We ran HSE on HfNi2Cu (space group P4/mmm) (remark: doubtful: it includes the strain energy of another functional's geometry) and found that its formation energy is -0.28 eV/atom.
We ran r²SCAN on Cs$_{4}$AuLiAs$_{2}$ (space group C2/m) and found that its formation energy is -0.62 eV/atom.
We ran r2SCAN+D3(BJ) on Bi$_{4}$Se$_{3}$ (space group R-3m) and found that its formation energy is -0.30 eV/atom.
When Ti3Al (space group P63/mmc) is calculated with DFT-LDA, the formation energy is -0.29 eV/atom. Measurements on it find a formation enthalpy of -101.2 kJ/mol (from fcc Al and alpha-Ti).
We ran DFT-LDA on GaAl$_{3}$P$_{2}$Sb$_{2}$ (space group P-4m2) (remark: doubtful: it includes the strain energy of another functional's geometry) and found that its formation energy is -0.32 eV/atom.
We ran r²SCAN on TiTa$_{2}$Si$_{2}$ (space group P4/mbm) and found that its formation energy is -0.73 eV/atom.
When LaAuO (space group P4/nmm) is calculated with DFT-LDA, the formation energy is -2.38 eV/atom.
We ran AM05 on LaRu$_{2}$SiAs (space group I4mm) and found that its formation energy is -0.88 eV/atom.